Calculated properties

Calculations on Zr2CrGe2 (P4/mbm, no. 127) with r2SCAN yield a ΔH_f of -0.6 eV per atom.
Calculations on V3FeCoPd2Zn (P4mm, no. 99) with r2SCAN yield a ΔH_f of -0.2 eV per atom.
Calculations on magnesioferrite (MgFe2O4) with r2SCAN+U yield a ΔH_f of -2.1 eV per atom. In the lab, it shows a formation enthalpy of -2.1343 eV/atom (magnesioferrite, 298.15 K).
Calculations on Sr2SnI3 (P-3m1, no. 164) with r2SCAN+rVV10 yield a ΔH_f of -1.6 eV per atom.
Calculations on Co3Ni3Cu (Pmma, no. 51) with r2SCAN yield a ΔH_f of 0.0 eV per atom.
With r2SCAN+rVV10, we obtain for ZnSbCl7 (P2_1, no. 4) a ΔH_f of -1.0 eV per atom.
With r2SCAN, we obtain for CuCd2AlSe4 (I-42m) a ΔH_f of -0.7 eV per atom.
Calculations on InSi3N5 (Pna21) with r2SCAN yield a ΔH_f of -1.0 eV per atom.
With r2SCAN+rVV10, we obtain for VMn2Bi3 (R-3c, no. 167) a ΔH_f of 0.0 eV per atom.
With r2SCAN, we obtain for Mn2MoGe (Fm-3m) (no spin) a ΔH_f of 0.1 eV per atom.
Calculations on Cd2TeSe (R3m, no. 160) with r2SCAN+rVV10 yield a ΔH_f of -0.6 eV per atom.
Calculations on CrRuTe3 (P2_1/m, no. 11) with r2SCAN+rVV10 yield a ΔH_f of -0.3 eV per atom.
Calculations on Ir2AsO5 (Pnma, no. 62) with r2SCAN yield a ΔH_f of -0.9 eV per atom.
Calculations on PbSnO4 (P2/c, no. 13) with r2SCAN yield a ΔH_f of -1.4 eV per atom.
Calculations on V2Mn3Ga (P-3m1, no. 164) with r2SCAN yield a ΔH_f of -0.3 eV per atom.
Calculations on FeSi-type RuSi (P213) with r2SCAN yield a ΔH_f of -0.7 eV per atom. Experimentally, RuSi (phase not stated) has a formation enthalpy of -0.438 eV/atom (298 K).